The metal atom (of those within 4 Å) whose 1s level changes most at interstitial H (charge +1) in amorphous indium zinc oxide with an atomic In:Zn ratio of 1:2 was studied in r2SCAN ΔSCF (remark: not checked against measurements; a learned potential made the glass; some sites include a lasting rearrangement of the glass), where its scatter (1σ) of the core-level In 3d binding-energy shift (over 6 sites where that is In) equals 0.18 eV.

Within LAK ΔSCF on r2SCAN geometries, the metal atom (of those within 4 Å) whose 1s level changes most at an O vacancy (charge +2) in amorphous In-Ga-Zn oxide (In:Ga:Zn = 1:1:4) (remark: not checked against measurements; a learned potential made the glass; some sites include a lasting rearrangement of the glass) is found to have a scatter (1σ) of the core-level In 3d binding-energy shift (over 6 sites where that is In) of 0.14 eV and a scatter (1σ) of the core-level Zn 2p binding-energy shift (over 17 sites where that is Zn) of 0.27 eV.

Within r2SCAN ΔSCF, the nearest metal to an H on metal at interstitial H (charge -1) in amorphous indium gallium zinc oxide with an atomic ratio of In:Ga:Zn = 3:1:1 (remark: not checked against measurements; a learned potential made the glass; some sites aren't minima in HSE06; some sites include a lasting rearrangement of the glass; most sites probably have a lower form) is found to have a scatter (1σ) of the core-level In 3d binding-energy shift (over 18 sites where that is In) of 0.18 eV.

The nearest metal to an H on metal at interstitial H (charge -1) in amorphous-phase In₂O₃ was studied in LAK ΔSCF on r2SCAN geometries (remark: not checked against measurements; a learned potential made the glass; some sites aren't minima in HSE06; some sites include a lasting rearrangement of the glass; most sites probably have a lower form), where its scatter (1σ) of the core-level In 3d binding-energy shift (over 28 sites where that is In) equals 0.22 eV.

A metal with a share of the trapped electrons at interstitial H (charge -1; with two electrons trapped on metals) in amorphous indium gallium zinc oxide with an atomic ratio of In:Ga:Zn = 2:1:2 was studied in r2SCAN ΔSCF (remark: not checked against measurements; a learned potential made the glass; most sites may ionize in a larger cell; some sites aren't minima in HSE06; most sites include a lasting rearrangement of the glass; most sites are probably less stable than at charge +1), where its scatter (1σ) of the core-level In 3d binding-energy shift (over 34 sites where that is In) equals 0.24 eV.